- potassium technetium fluoride K6TcF12 (P-1): HSE06 hybrid DFT calculated E_gap 1.5 eV